First-principles data

Ti₃GeO₈ (No. 21) by Boltzmann equation in r²SCAN → wave-like tunneling fraction of the lattice thermal conductivity at 300 K from the Boltzmann transport equation with r2SCAN 7.00 %, lattice thermal conductivity anisotropy ratio κ_max/κ_min at 300 K (BTE, r2SCAN) 1.46, lattice thermal conductivity along the least conductive direction at 300 K (r2SCAN) 8.84 W/(m K), mean fractional phonon linewidth at T = 300 K from r²SCAN Boltzmann transport calculations 2.60 %, r2SCAN BTE lattice thermal conductivity at 300 K, averaged over x, y and z 11.51 W/(m K)
Al₂TeS₂ (No. 109) by r²SCAN+rVV10 → density 3.24 g/cm^3, energy above the lowest-energy combination of other phases -8 meV atom⁻¹, atomisation energy per atom 4.25 eV atom⁻¹